crystal; system; theory; remark; result
amorphous multicomponent oxide with In, Ga and Zn cations in a mole ratio of 3:2:1; "O atom (of a hydroxyl; neighbours Ga at 1.93 Å (which has 5 O), In at 2.23 Å (6 O); H at 0.987 Å; 0.99 Å from the defect) at interstitial H (charge +1; as a hydroxyl; nearest metals Ga at 2.4 Å, In at 2.6 Å, Ga at 2.7 Å, Ga at 3.1 Å and Ga at 3.2 Å), spectral broadening 1 eV, measured ZnO peak used as the energy calibration standard"; r²SCAN with a full core hole; "such values missed their lab check; a learned potential made the glass; includes a lasting rearrangement of the glass"; "onset of the O K-edge absorption (where the cross-section reaches 0.25 Mb) 533.51 eV; centroid of the O K-edge absorption (over 528 to 548 eV) 539.28 eV; peak energy of the O K-edge absorption (1st of 3 peaks) 536.1 eV; peak energy of the O K-edge absorption (2nd of 3 peaks) 538.6 eV; peak energy of the O K-edge absorption (3rd of 3 peaks) 544.5 eV"
amorphous multicomponent oxide with In, Ga and Zn cations in a mole ratio of 4:1:1; "O atom (neighbours Ga at 1.83 Å (which has 4 O), Zn at 2.02 Å (4 O), In at 2.09 Å (5 O); 2.58 Å from the defect) at an O vacancy (charge +2; the missing O was bonded to 2 In, 1 Ga and 1 Zn; nearest metals Zn at 2.2 Å, Ga at 2.3 Å, In at 2.5 Å, In at 2.5 Å and Ga at 3.2 Å), spectral broadening 1 eV, measured ZnO peak used as the energy calibration standard"; r²SCAN with a full core hole; "such values missed their lab check; a learned potential made the glass; includes a lasting rearrangement of the glass"; "onset of the O K-edge absorption (where the cross-section reaches 0.25 Mb) 531.83 eV; centroid of the O K-edge absorption (over 528 to 548 eV) 538.23 eV; peak energy of the O K-edge absorption (1st of 2 peaks) 537.2 eV; peak energy of the O K-edge absorption (2nd of 2 peaks) 546.3 eV"